Simulation summary

bare monoclinic HfO2(-111), ordered monolayer of the thiol C7H8S (R-SH → RS* + H*, R = benzyl, H* on a surface anion), 4.58 molecules per nm², 2 per cell; rev-vdW-DF2 (remark: this kind of calculation missed its lab check; such changes were mostly too negative; protons moved, so the layer isn't quite the equation's product); change in work function on coating (the step in the vacuum level, with no band bending): -0.82 eV
HfSiO4 (space group I41/amd), vacancy of Si, charge -1, spin 1/2, about C1 symmetry; r²SCAN on HSE06 geometries; net spin on all the Hf atoms: 0.00 electrons; net spin on all the O atoms: 1.00 electrons; net spin on all the Si atoms: 0.00 electrons